| Crystal | Space group | Theory | Result |
|---|---|---|---|
| hexagonal Ta6FeAs2 | P-62m | r2SCAN | occupation n_5d per Ta atom 4.1; centre of gravity of the occupied Ta 5d states with respect to the Fermi energy -2.91 eV; occupation n_3d per Fe atom 6.9; centre of gravity of the occupied Fe 3d states with respect to the Fermi energy -2.51 eV; occupation n_4s per As atom 1.4; centre of gravity of the occupied As 4s states with respect to the Fermi energy -13.20 eV |
| K2TlCeS4 | P2/m | r2SCAN+rVV10 | thallium 6s density of states at the Fermi energy per eV per thallium atom 0.48; thallium 6p density of states at the Fermi energy per eV per thallium atom 0.007; cerium 5d density of states at the Fermi energy per eV per cerium atom 0.17; cerium 4f density of states at the Fermi energy per eV per cerium atom 4.65; sulfur 3p density of states at the Fermi energy per eV per sulfur atom 0.14 |
| hexagonal CaAgSb | P6_3mc | r2SCAN+rVV10 | calcium electric field gradient (Vzz) 0.52 ×10²¹ V/m²; EFG asymmetry (Ca) 0.00; Ca NQCC (absolute value) 0.510 MHz; highest nuclear quadrupole resonance frequency of calcium 0.109 MHz; silver electric field gradient (Vzz) 4.16 ×10²¹ V/m²; EFG asymmetry (Ag) 0.00 |
| orthorhombic Ca2MgNi2 | Immm | r2SCAN | volume per atom 20.9 A^3/atom |
| monoclinic RbK3Pa2Se6 | C2/m | r2SCAN+rVV10 | formation energy -1.61 eV/atom |
| triclinic C32H28F6N8O4Zn | P-1 | r2SCAN+rVV10 shifted to the HSE06 gap | refractive index for 589 nm light polarised at an angle of 4° to the a-axis 1.67; refractive index at 589 nm in a direction 47° from the b axis 1.72; refractive index (589 nm, 47° from c) 1.76 |
| monoclinic TlHgO(PO4) | C2/c | r2SCAN shifted to the HSE06 gap | static index of refraction (electronic only) 1.96; electronic part of the relative permittivity (εel) 3.83; optical constant n at 589 nm 2.02; long-wavelength Δn 0.186; birefringence (λ = 589 nm) 0.197; absorption threshold for vertical transitions at α = 1 μm⁻¹ 3.10 eV |
| cubic Ba4AsSe3 | Pm-3m | HSE06 | maximum absolute site-projected moment within As spheres 0.66 μ_B |
| Ca2Au5Ga2 | P4/mmm | r2SCAN | formation energy -0.58 eV/atom |
| trigonal Rb3SrMg2F9 | P-3m1 | r2SCAN | VB1–VB2 splitting 0.00 eV |
| tetragonal VNi6Zn | P4/mmm | r2SCAN | log-log slope of magnetic moment versus volume 2.93; bulk modulus under hydrostatic loading 217 GPa |
| monoclinic AgCm2Cl8 | C2/m | HSE06 | calculated band gap 1.23 eV |
| tetragonal Sr2Zn4In3Sn | P-4m2 | r2SCAN | bare intraband plasma frequency ħω_p 5.28 eV; minimum unscreened plasma energy over polarizations 4.09 eV; lowest plasmon frequency 11.33 eV; Q_LSP (−ε′/ε″) at 633 nm 0.21; absorptance averaged over the solar spectrum in the opaque limit 37 %; T_vis of a 10 nm film 24 % |
| monoclinic TlSrGeCl5 | C2/c | r2SCAN+rVV10 | germanium electric field gradient (Vzz) -7.83 ×10²¹ V/m²; EFG asymmetry (Ge) 0.45; Ge NQCC (absolute value) 37.1 MHz; highest nuclear quadrupole resonance frequency of germanium 6.08 MHz |
| monoclinic VTe2 | C2/m | r2SCAN | magnetic transition temperature from mean-field theory (MFT) 612 K; paramagnetic Curie temperature θp 611 K; bandwidth of spin-wave excitations 387 meV |
| tetragonal Pd15Bi4Sb | P4/mmm | r2SCAN | bare intraband plasma frequency ħω_p 4.10 eV; minimum unscreened plasma energy over polarizations 3.74 eV; lowest plasmon frequency 20.35 eV; Q_LSP (−ε′/ε″) at 633 nm 0.20; absorptance averaged over the solar spectrum in the opaque limit 39 %; T_vis of a 10 nm film 15 % |
| Sr-hardystonite (Sr2ZnSi2O7) | - | r2SCAN | calculated smallest direct band-gap energy Eg,dir 4.94 eV |
| Ba4PuRu3O12 | R-3m | r2SCAN | spin polarization at the Fermi level 100 % |
| hexagonal Ca2PtGa3 | P6_3/mmc | r2SCAN | occupation n_5d per Pt atom 9.0; centre of gravity of the occupied Pt 5d states with respect to the Fermi energy -3.71 eV; occupation n_4s per Ga atom 1.2; centre of gravity of the occupied Ga 4s states with respect to the Fermi energy -6.60 eV; occupation n_4p per Ga atom 2.6; centre of gravity of the occupied Ga 4p states with respect to the Fermi energy -3.06 eV |
| tetragonal KNaSeO4 | I-4 | r2SCAN | Na NQCC (absolute value) 1.64 MHz; highest nuclear quadrupole resonance frequency of sodium 0.820 MHz; selenium electric field gradient (Vzz) -0.063 ×10²¹ V/m²; EFG asymmetry (Se) 0.00; oxygen electric field gradient (Vzz) 16.9 ×10²¹ V/m²; EFG asymmetry (O) 0.02 |
| MgPd7Se2 | I4/mmm | r2SCAN | Drude plasma energy ħΩ_p 3.83 eV; vF,rms 3.58 ×10⁵ m/s; ρλ 14.2 ×10⁻¹⁶ Ω m²; minimum plasma frequency 3.67 eV; Drude plasma energy (maximum over directions) 4.13 eV; resistivity × MFP along the best axis 13.7 ×10⁻¹⁶ Ω m² |
| trigonal Cs2In6Ge3Te14 | P-3m1 | r2SCAN+rVV10 | VB1–VB2 splitting 0.46 eV |
| rhombohedral SrRu(BO3)2 | R-3 | r2SCAN | average Sr Bader charge 1.70 e; average Ru Bader charge 1.99 e; average B Bader charge 2.41 e; average O Bader charge -1.42 e |
| rhombohedral KTl2BiBr6 | R3 | r2SCAN+rVV10 | potassium electric field gradient (Vzz) 1.15 ×10²¹ V/m²; EFG asymmetry (K) 0.00; K NQCC (absolute value) 1.68 MHz; highest nuclear quadrupole resonance frequency of potassium 0.838 MHz; bismuth electric field gradient (Vzz) 0.42 ×10²¹ V/m²; EFG asymmetry (Bi) 0.00 |
| orthorhombic Ca2PtCuAl4 | Amm2 | r2SCAN | occupation n_5d per Pt atom 9.1; centre of gravity of the occupied Pt 5d states with respect to the Fermi energy -4.18 eV; occupation n_3d per Cu atom 9.7; centre of gravity of the occupied Cu 3d states with respect to the Fermi energy -3.77 eV; occupation n_3p per Al atom 2.5; centre of gravity of the occupied Al 3p states with respect to the Fermi energy -2.86 eV |
| monoclinic Na2MnO2 | C2/c | r2SCAN+U | splitting between the top valence band and the next same-spin band 0.00 eV |
| Nb4MnRh5 | P4/mmm | r2SCAN | net spin moment 0.00 μB/atom |
| monoclinic Ca(OH)I | C2/m | r2SCAN+rVV10 | CBM effective mass 0.33 m_0 |
| monoclinic CsMgTiI6 | C2 | r2SCAN+U+rVV10 | hole effective density of states (Nv) at room temperature 2.7e+20 per cm³; splitting between the top valence band and the next same-spin band 0.37 eV; energy separation between the spin-up and spin-down valence-band maxima 0.38 eV |
| trigonal Mg2Ga2Se4S | P-3m1 | r2SCAN+rVV10 | Bader volume averaged over Mg sites 5.8 Å^3; Bader volume averaged over Ga sites 14.5 Å^3; Bader volume averaged over Se sites 32.7 Å^3; Bader volume averaged over S sites 31.0 Å^3 |
| monoclinic FrPu2F8 | C2/m | r2SCAN | volume per atom 16.7 A^3/atom |
| orthorhombic YSc2Sb | Cmcm | r2SCAN+rVV10 | occupation n_5p per Sb atom 3.9; centre of gravity of the occupied Sb 5p states with respect to the Fermi energy -3.20 eV |